Si<sub>8</sub>C<sub>7</sub>Ge (Amm2), carbon-site nitrogen (site 1 of 4), site fraction 1/14 / PET-MAD-S 1.6 (machine-learned potential) / energy of substitution -0.61 eV
(0 0 1)-oriented RuSeTe surface (P2<sub>1</sub>3), 9.2 Å thick / HISS (remark: doubtful: it includes the strain energy of another functional's geometry) / surface energy per unit area 1.01 J/m²
InGa2AlAs4 (Amm2), Sn substituting for In, 1 in 8 / r²SCAN / cell length a 4.090 Å / b-axis lattice constant 8.194 Å / c 11.60 Å / ⟨d<sub>NN</sub>⟩ (dopant site, 4-fold coordination) 2.608 Å / volume change per atom 0.564 %
magnesium cyanamide (MgCN<sub>2</sub>) (I-42d), (1 1 0) surface plane, 9.5 Å thick / HSE06 (remark: doubtful: the cells may differ in a second way, such as a distortion that only some of them made, so their differences needn't come from the stated change) / electron affinity χ 1.93 eV
Mg4Ag5Bi (P4/mmm) / PET-OMat-S (machine-learned potential) (remark: without LO-TO splitting) / highest-frequency Γ mode without LO–TO splitting 234 cm-1
γ-Ni<sub>31</sub>Si<sub>12</sub>, neutral nickel vacancy defect (site 2 of 8), silicon-rich, 43 atoms/cell / PBEsol / formation energy E<sub>f</sub> 0.64 eV
Ti<sub>6</sub>Ir<sub>7</sub>Al<sub>16</sub> (Fm-3m), aluminum-site cadmium (13-fold site), site fraction 1/16 / r²SCAN / cell length a 12.14 Å / ⟨d<sub>NN</sub>⟩ (dopant site, 13-fold coordination) 2.905 Å / volume change per atom 1.472 %
PbGe<sub>3</sub>STe<sub>2</sub>Se (Cm) / WC / formation enthalpy -0.22 eV per atom
KBa<sub>2</sub>BiO (P4/mmm), neutral bismuth vacancy defect, 40-atom supercell / r2SCAN+D3(BJ)-ATM (remark: doubtful) / total magnetic moment per cell 0.250 μ_B / maximum local spin moment 0.004 μ_B
Mg<sub>2</sub>NH (Fd-3m) / WC (remark: doubtful: it includes the strain energy of another functional's geometry) / formation enthalpy -0.59 eV per atom
Ti<sub>2</sub>MnTe<sub>6</sub> (C2/m), isolated sheet, number of layers: 2 / rVV10 / calculated bandgap 0.00 eV
(1 0 0)-oriented U<sub>2</sub>Co<sub>2</sub>Sn surface (P4/mbm), 7.2 Å thick / PBEsol+SOC / magnetic moment 0.48 μ_B/atom